Computed values

At the TASK level, trigonal Ba2MgH6 (P-3m1) shows an optical transition energy (median) of 8.038 eV.
At the r2SCAN level, orthorhombic Ba2Pt4AsP (F222) shows a volume per atom of 27.0 A^3/atom.
According to PBEsol, the (001) surface of Tl2ReCl2Br4 (C2/m) (11.8 Å film) (remark: not the ground state) has an IP of 5.43 eV.
At the PBEsol level, the neutral point defect Li_i in rhombohedral La2NiTiO6 (R-3) (simulation box of 30 atoms) (remark: not the ground state) shows a total spin magnetic moment of the cell of 5 μB and a maximum site-projected spin moment of 1.443 μB.
According to PBEsol, monoclinic Pd8Si2S (C2/m) has a bulk elastic modulus of 179 GPa.
At the PBEsol level, a neutral Pd vacancy (6-fold site) in CaPdNi2 (R-3m) (36-atom cell) shows a density of states N(E) averaged over approximately EF ± 0.4 eV of 0.994 states/eV per atom, a spin polarisation of the electronic states near the Fermi level of -26.96 %, a total spin magnetic moment of the cell of 6.397 μB and a maximum site-projected spin moment of 0.378 μB.
At the HSE12s level, Cd substituting for Mg in CaMg4Sn3 (P4/mmm) (25% Cd) shows a density of states N(E) averaged over approximately EF ± 0.4 eV of 0.212 states/eV per atom.
At the revTPSS level, a rhombohedral SrCaNCl(11-20) slab (R3m) (7.5 Å slab) shows a computed Eg (direct) of 1.208 eV.
At the r2SCAN level, an orthorhombic Nb5Au(100) slab (Cmmm) (4.6 Å slab) shows a mean nearest-neighbour distance of 2.774 Å, an extent of the slab's atomic coordinates along the surface normal of 3.639 Å and a separation of the closest pair of atoms of 2.754 Å.
At the rVV10 level, SbSeO (C2) shows a bulk elastic modulus of 24 GPa.
At the LDA level, the point defect Mg_Zn in cubic BaZn3P3 (Pm-3n) (1 out of 12) (remark: doubtful: it includes the strain energy of another functional's geometry) shows an energy of substitution of -0.23 eV.
According to r2SCAN, a tetragonal Sc3Ru2Al(110) slab (P4/mmm) (9.1 Å slab) has a surface energy per unit area of 1.88 J m⁻².